First-principles data

Crystal & Space group & System & Method & Density of states within about 0.4 eV of the Fermi level [states/eV per atom] \\
\hline
rock-salt HfC & Fm-3m & Re substituting for Hf, 1 in 16 & r²SCAN+SOC & 0.252 \\
W$_3$NbS$_4$Te$_4$ & Pm & Cl-for-S substitution (Cl$_\text{S}$) (site 2 of 4), 1/8 substitution & HSE12s & 0.248 \\
Ba-Fe-Al compound BaFe$_2$Al$_9$ & P6/mmm & - & DFT-PBEsol & 0.590 \\
Ba-Au-Al compound BaAuAl$_6$ & P4/mmm & neutral Al monovacancy (V$_\text{Al}$) (5-fold site), 32 atoms per supercell & DFT-PBEsol & 0.294 \\